First-principles data

Hf6Sn2As in P-62m
functional: r2SCAN+SOC
calculated VBM–CBM gap: 0.00 eV

monoclinic AlSBr in C2/m, #12
functional: MS0
calculated minimum direct band gap: 3.921 eV